DFT results

Au₂ScZn₂Zr (space group P-3m1)
functional: r2SCAN
permittivity at 633 nm (ε1): -1.2
permittivity at 633 nm (ε2): 18

Au₃BaZn₂ (space group Cmcm)
functional: r2SCAN
permittivity at 633 nm (ε1): -9.1
permittivity at 633 nm (ε2): 17

La₈Zn (space group I4/mmm)
functional: r2SCAN
permittivity at 633 nm (ε1): -20
permittivity at 633 nm (ε2): 23

Sr3Rh2Sn7 (space group Cmmm)
functional: r2SCAN
permittivity at 633 nm (ε1): -3.4
permittivity at 633 nm (ε2): 12

Ta4BP (space group P4/mcc)
functional: r2SCAN
permittivity at 633 nm (ε1): 2.4
permittivity at 633 nm (ε2): 25

Au₃Bi₄O₁₂ (space group Im-3)
functional: r2SCAN
permittivity at 633 nm (ε1): 6.6
permittivity at 633 nm (ε2): 2.6

SrNi6Si4 (space group P-6m2)
functional: r2SCAN
permittivity at 633 nm (ε1): -0.38
permittivity at 633 nm (ε2): 17

Ba₄Bi₈Zn₃ (space group P-4m2)
functional: r2SCAN+rVV10
permittivity at 633 nm (ε1): 4.9
permittivity at 633 nm (ε2): 6.8

Cu₃GeSSe₃ (space group Cm)
functional: r2SCAN
permittivity at 633 nm (ε1): 5.2
permittivity at 633 nm (ε2): 5.4

Y5Ag4Al (space group P4/mmm)
functional: r2SCAN
permittivity at 633 nm (ε1): -3.8
permittivity at 633 nm (ε2): 13

Ga₉Pd₂Yb₃ (space group Immm)
functional: r2SCAN
permittivity at 633 nm (ε1): 3.0
permittivity at 633 nm (ε2): 30

Ca₂Pt₃Si (space group P6₃/mmc)
functional: r2SCAN
permittivity at 633 nm (ε1): -2.7
permittivity at 633 nm (ε2): 15

Sc6BiAs2S3 (space group C2/m)
functional: r2SCAN
permittivity at 633 nm (ε1): 5.2
permittivity at 633 nm (ε2): 8.6

Ni₄P₄Zr₅ (space group I4/m)
functional: r2SCAN
permittivity at 633 nm (ε1): 2.8
permittivity at 633 nm (ε2): 19

CaCu₂La₂Si₄Zn₂ (space group Immm)
functional: r2SCAN
permittivity at 633 nm (ε1): 7.8
permittivity at 633 nm (ε2): 20

MgHf2Zr2 (space group C2/c)
functional: r2SCAN
permittivity at 633 nm (ε1): 0.49
permittivity at 633 nm (ε2): 24

Ca2CuSi (space group Amm2)
functional: r2SCAN
permittivity at 633 nm (ε1): 2.6
permittivity at 633 nm (ε2): 11

C₃Mn₂Y₂ (space group C2/m)
functional: r2SCAN
permittivity at 633 nm (ε1): 3.7
permittivity at 633 nm (ε2): 18

AsSe₂SiZr₂ (space group P-4m2)
functional: r2SCAN+rVV10
permittivity at 633 nm (ε1): 7.8
permittivity at 633 nm (ε2): 13

ScNbSb (space group I4/mmm)
functional: r2SCAN
permittivity at 633 nm (ε1): -2.5
permittivity at 633 nm (ε2): 21

Au₄Zn₃Zr₂ (space group C2/m)
functional: r2SCAN
permittivity at 633 nm (ε1): -0.35
permittivity at 633 nm (ε2): 23

molybdenum borosilicide (T2)
functional: r2SCAN
permittivity at 633 nm (ε1): -9.0
permittivity at 633 nm (ε2): 16

AgAu₈Ge₂ (space group C2/m)
functional: r2SCAN
permittivity at 633 nm (ε1): -16
permittivity at 633 nm (ε2): 16

CN₃Ta₄ (space group Pm-3m)
functional: r2SCAN
permittivity at 633 nm (ε1): -27
permittivity at 633 nm (ε2): 9.6